DFT results

With rev-vdW-DF2, we obtain for cubic KTaO3 (+3.6% shear deformation between [001] and [110]) a lowest ω_opt(Γ) (< 0 if imaginary) of 63.87 cm^-1.
Calculations on ZrNbSn (I4/mmm) with MS0 yield a computed energy gap of 0.00 eV.
Calculations on GaY2BP4 (Pm) with LAK yield a density of states within about 0.2 eV of the Fermi energy of 0.148 states/eV per atom.
With Stillinger-Weber (force field), we obtain for ordered ZnSe0.8Te0.2 (Imm2) a Voigt–Reuss–Hill shear modulus of 31.52 GPa, an aggregate Young's modulus Y (VRH) of 82.50 GPa, a ν_VRH of 0.309, a longitudinal sound velocity vl (polycrystalline) of 4.621 km s⁻¹, an isotropic aggregate VS of 2.430 km s⁻¹ and a Debye temperature from elastic constants of 280.6 K.